| Compound | Space group | System | Method | Remark | Result |
|---|---|---|---|---|---|
| In-Ga-Zn oxide (amorphous, 1:1:2 metal atomic ratio) | - | In atom (bonded to 5 O; to 6 O without the defect; 2.33 Å from the defect) at an O vacancy (charge +2; the missing O was bonded to 2 In and 1 Ga; nearest metals In at 2.3 Å, In at 2.3 Å, Ga at 3.2 Å, Ga at 3.3 Å and Ga at 3.3 Å) | DFT (r2SCAN) | such values missed their lab check, which had only other elements; a learned potential made the glass; includes a lasting rearrangement of the glass | QCC C_Q for In-115 292 MHz; asymmetry parameter η of the electric field gradient tensor 0.62 |
| amorphous Ga-Zn oxide (Ga:Zn = 2:1) | - | O atom (bonded to 3 Ga and 1 Zn; 2.88 Å from the defect) at an O vacancy (charge 0; the missing O was bonded to 2 Ga and 2 Zn; nearest metals Ga at 1.6 Å, Ga at 1.8 Å, Zn at 2.5 Å, Zn at 2.6 Å and Zn at 2.8 Å) | LAK on r²SCAN geometries | such values missed their lab check; a learned potential made the glass | C_Q(¹⁷O) -1.73 MHz |
| gaseous SiMe3(OCH2CF3) | - | name: trimethyl(2,2,2-trifluoroethoxy)silane | G0W0@ωB97X-D3(BJ)//ωB97X-D3(BJ) | - | binding energy of occupied level 1 counted down from the HOMO, degenerate levels counted once 10.6 eV; binding energy of occupied level 2 counted down from the HOMO, degenerate levels counted once 11.0 eV; binding energy of occupied level 3 counted down from the HOMO, degenerate levels counted once 12.1 eV; binding energy of occupied level 4 counted down from the HOMO, degenerate levels counted once 12.1 eV; binding energy of occupied level 5 counted down from the HOMO, degenerate levels counted once 13.9 eV; binding energy of occupied level 6 counted down from the HOMO, degenerate levels counted once 14.0 eV |
| θ-aluminum oxide | C2/m | Mg<sub>Al</sub> defect, aluminum site having 6 oxygen neighbours, mean distance 1.93 Å, excess of spin-up over spin-down worth 1 μB at charge 0 and 0 μB at charge -1 | hybrid DFT (HSE06) | from an extrapolated curve; such barriers missed their lab check, and real ones can be far lower | classical activation energy for hole capture at charge -1, from the CC diagram 0.04 eV; Marcus barrier for hole capture in charge state -1 0.07 eV |
| La<sub>2</sub>O<sub>3</sub>(0001) (hexagonal, hydroxylated, 10.0 OH/nm²) | - | C atom (in C7H11NZr; bonded to H, 2 C and Zr; one of 5 alike) of the adsorbed product of the step O-H* + O-Zr(C5H5)(NMe2)2* → (O)2Zr(C5H5)(NMe2)* + HNMe2 (earlier: ZrCp(NMe2)3 binds at O-H and loses NMe2 as HNMe2), areal coverage of 0.83 per square nanometer | r²SCAN on r²SCAN+rVV10 geometries | one of several forms of this termination; the surface is metastable, as it has a lower form; the product may have lower forms; a little less sure, as it converged slowly | q<sub>Bader</sub>(C) with the core hole (hole charge included) -1.28 e; Bader electrons gained by the adsorbate upon core-hole creation (overestimates the charge transfer) 0.20 |
| gaseous BH2(NH3) | - | name: amminedihydridoboron | binary-encounter-Bethe (BEB) theory on G0W0 levels//ωB97X-D3(BJ) | this method missed its lab check | maximum of the total ionization cross section σ<sub>ion</sub>(E) for electron collisions 7.05 Å² |
| In-Ga-Zn oxide (amorphous, 2:3:1 metal atomic ratio) | - | O atom (bonded to 2 In and 1 Ga; 3.17 Å from the defect) at an O vacancy (charge +2; the missing O was bonded to 1 In and 2 Ga; nearest metals Ga at 2.2 Å, In at 2.2 Å, Ga at 2.8 Å, Zn at 3.0 Å and In at 3.1 Å) | LAK on r²SCAN geometries | such values missed their lab check; a learned potential made the glass | C_Q(¹⁷O) 4.77 MHz |
| bare (-111) surface of monoclinic HfO<sub>2</sub> | - | O atom (bonded to C, and to Hf of the surface; O-C 1.27 Å, O-surface Hf 2.20 Å) of intact adsorbed dicobalt hexacarbonyl tert-butylacetylene, areal coverage of 0.76 per square nanometer | PBEsol ΔSCF on r²SCAN+rVV10 geometries | not checked against measurements; at best metastable, as a reacted form is lower | core-level O 1s binding-energy shift (relative to O bonded to C in gaseous CCTBA) -2.99 eV |
| In-Ga-Zn oxide (amorphous, 2:1:3 metal atomic ratio) | - | Zn atom (bonded to 4 O at 1.90 to 1.99 Å), sample 7, generated by quenching, no defect introduced | HSE06 on r²SCAN geometries | such values missed their lab check; a learned potential made the glass | ⁶⁷Zn NMR quadrupolar coupling parameter C_Q 18.4 MHz |
| HfN | Fm-3m | Os on Hf's site, rich limits set by the pure elements or spontaneous vacancies, ignoring other compounds | PBEsol on r²SCAN geometries | not checked against measurements | defect formation energy of dissolved Os, Hf-rich chemical potentials, bulk Os reference 5.72 eV; defect formation energy of dissolved Os, N-rich chemical potentials, bulk Os reference 3.82 eV |
| tantalum nitride (TaN) | P-62m | cadmium diffusion via vacancies, Ta-site substitutional–vacancy pair, vacancy also on the Ta site | optB86b-vdW on r²SCAN geometries | not checked against measurements; may not be converged with the cell's size | solute–vacancy binding energy (positive = attractive) 0.17 eV |
| HfZrO4 | Pc | Al on Zr's site next to Ti on Hf's site, polar orthorhombic phase, Hf and Zr in alternate (001) planes, charge 0, spin 1/2, about C1 symmetry, nucleus: Ti with 7 O at 1.89 to 2.60 Å, part of the defect, 3.21 Å from the atom with the most spin | hybrid DFT (HSE06) | a lower, rearranged state exists | Voronoi spin population of the atom -0.004 electrons; d-orbital spin population in the atom's PAW sphere -0.004 electrons |